## Sr3SnH2 (Cmcm), start: r²SCAN
G0W0@r²SCAN results
smallest direct quasiparticle gap from G0W0 on top of r2SCAN: 0.86 eV
offset of the smallest direct gap above the band gap in G0W0 starting from r2SCAN: 0.00 eV

## perovskite LaZrO2N
r²SCAN results
hydrogenic donor binding energy: 2.48 meV
effective Bohr radius of a hydrogenic donor: 43.1 Å
static dielectric constant for point-charge screening: 68.2

## MgSnS2 (R-3m)
r²SCAN+rVV10 results
atomic volume: 21 Å³/atom

## AlSi2S (P-3m1)
r²SCAN results
compression modulus: 36 GPa

## Ba2Sr3Ni2Sc4Si2O10 (I4/mmm)
a learned potential, on a structure that the potential relaxed and DFT didn't results
mean atomic volume of the structure optimised with a machine-learned potential and not with DFT: 15.23 Å³/atom
E_f (MLIP energy and geometry, not DFT-relaxed): -2.907 eV per atom
machine-learned force field energy above the hull of competing phases (MLFF-optimised geometry, not optimised by DFT): 28 meV/atom

## Ti2SnO6 (C2/c)
r²SCAN results
calculated Eg^dir: 3.08 eV

## LuNi4Ag(111) surface (F-43m)
r²SCAN results
remark: on the Ni side of (111), nearest to Ni
r²SCAN barrier height ΔE‡ for dissociating adsorbed NH3: 0.64 eV
energy barrier for dissociating gaseous NH3 on the surface (r²SCAN): 0.04 eV
energy of dissociatively adsorbed NH3 with adjacent fragments, using the r²SCAN functional: -1.34 eV
r²SCAN transition state energy for dissociative chemisorption of NH3: 0.04 eV

## AlSbI4Br2 (P-1)
r²SCAN+rVV10 results
formation energy from the elements: -0.7 eV per atom

## Cs3SbO (P-4m2), (111) surface
r²SCAN results
surface energy γ: 0.1 J/m²

## InPO4 (Pnma), carriers: electrons
HSE results
minimum eigenvalue of the electron effective mass tensor at the HSE06 level: 0.41 m0
HSE06 conduction-band effective mass in the heavy-mass direction: 0.54 m0
assured m*_DOS,e (HSE06): 0.46 m0
HSE06 conduction-band complexity factor: 1
assured electron Fermi-surface complexity factor Nv*K* at the HSE06 level: 1
smallest HSE06 direct gap between the first and second conduction bands near the band edge: 1.38 eV

## LiSr2Zn2GaN4 (P21/m)
DD-RSH-CAM with spin-orbit coupling results
calculated DD-RSH-CAM direct–fundamental gap difference Eg,dir − Eg: 0.00 eV

## graţianite (Bi2MnS4)
r²SCAN+rVV10 results
rigidity modulus: 20 GPa
E-modulus: 51 GPa

## KNi2AlO6 (P-31m)
r²SCAN+U results
rigidity modulus: 36 GPa
E-modulus: 93 GPa

## WMo2Ni3Pd3(010) surface (Pbcm), NM calculation
r²SCAN results
surface energy γ: 2.4 J/m²

## Co2Ni2Ge (R-3m)
r²SCAN results
compression modulus: 194 GPa

## KNb13O33 (Pmmm)
r²SCAN results
atomic volume: 15 Å³/atom